inverse Heusler Fe2MnGa | r²SCAN | occupation n_3d per Fe atom 6.8 | E_F-referenced center of mass of the occupied Fe 3d partial DOS -2.28 eV | occupation n_3d per Mn atom 5.8 | E_F-referenced center of mass of the occupied Mn 3d partial DOS -2.48 eV | occupation n_4s per Ga atom 1.3 | E_F-referenced center of mass of the occupied Ga 4s partial DOS -7.64 eV
Y5RuCu4 [#123] | r²SCAN | average QTAIM charge of Y 1.51 e | average QTAIM charge of Ru -1.80 e | average QTAIM charge of Cu -1.44 e
RuCl2F [#71] | HSE | max. abs. magnetic moment per Ru atom (within atomic spheres) 0.63 μ_B
Rb4Hg2O [#12] | r²SCAN | computed electronic band gap E_g with SOC included 0.00 eV
Li3MgHg2 [#164] | r²SCAN | Hg-5d N(E_F) per eV per Hg atom 0.007
Sc4CSe2S [P2/m] | r²SCAN | R(450 nm) 30 % | R(550 nm) 29 % | R(633 nm) 26 % | R(650 nm) 26 %
ZrTi4Rh5 [#123] | r²SCAN (remark: elastically unstable) | C11 184 GPa | C12 211 GPa | C13 170 GPa | C33 276 GPa | C44 55.6 GPa | C66 57.6 GPa
C4H10N3O5P [#2] | r²SCAN+rVV10 | K_0 19 GPa
Mg3NF3 [#221] | r²SCAN | average atomic basin volume of magnesium from Bader analysis 4.7 Å³ | average atomic basin volume of nitrogen from Bader analysis 18.1 Å³ | average atomic basin volume of fluorine from Bader analysis 14.1 Å³
SnSO4 [#2] | HSE | computed E_g 4.5 eV
LaNiSn3 [Cmmm] | r²SCAN | K_0 78 GPa
Ac3N3Br [#148] | r²SCAN+rVV10 | density of states at the Fermi level with spin-orbit coupling 0.32 per eV per atom